First-principles data

formula & system & method & distance between Co and its nearest O neighbour [Å] & radial force constant of the shortest Co–O pair [eV/Å²] & cobalt–oxygen separation for the 2nd through 4th closest neighboring oxygen atoms [Å] & radial force constant k_r between Co and each of the 2nd to 4th closest neighbouring O atoms [eV/Å²] & d(Co–O) for the 5th–6th nearest O atoms [Å] & Co–O stretching force constant for the 5th to 6th nearest O atoms [eV/Å²] \\
\hline
β-Ga2O3 & Co_Ga, neutral defect on the octahedrally coordinated Ga site & DFT-PBEsol & 1.91 & 7.2 & 1.92 & 6.4 & 1.96 & 4.4 \\